Calculated properties

[r²SCAN] GaZr2TaO8(211) surface (space group P-1): surface energy σ = 0.92 J/m2
[r²SCAN] Tl2GaGe2Si2BO12(112) surface (space group I-4) (remark: may be polar): surface energy σ = 1.01 J/m2
[r²SCAN] HfZr2N4(001) surface (space group C2/m): surface energy σ = 1.62 J/m2
[r²SCAN] wurtzite LiF(21-30) surface: surface energy σ = 0.60 J/m2 [experiment: LiF (Fm-3m): surface energy = 0.34 J/m² (single crystal, solid-vapour)]
[r²SCAN] Zr4CN(110) surface (space group I4_1md): surface energy σ = 2.45 J/m2
[r²SCAN] ScMg9N2(0001) surface (space group R3m): surface energy σ = 0.70 J/m2
[r²SCAN] WBO4(122) surface (space group Amm2) (remark: may be polar): surface energy σ = 0.70 J/m2
[r²SCAN] GaGeCN(01-11) surface (space group P3m1) (remark: may be polar): surface energy σ = 2.28 J/m2
[r²SCAN+rVV10] CdTiSnS4Cl2 (space group P3m1), (01-16) surface: surface energy σ = 0.32 J/m2
[r²SCAN] BaAuTiTaO6(211) surface (space group F-43m): surface energy σ = 0.40 J/m2
[r²SCAN] K6Mg3As4S12(110) surface (space group I-43d): surface energy σ = 0.50 J/m2
[r²SCAN] Cu5HgSn2Te4Se4(112) surface (space group P-42m): surface energy σ = 0.37 J/m2
[r²SCAN] Sc6Sb2SeBr6(0001) surface (space group P-31m): surface energy σ = 0.02 J/m2
[r²SCAN] Cs4TiO4 (space group P-1), (101) surface: surface energy σ = 0.19 J/m2
[r²SCAN+U] columbite NiNb2O6(211) surface: surface energy σ = 1.08 J/m2
[r²SCAN] Co7Pt6(01-18) surface (space group R-3m): surface energy σ = 2.07 J/m2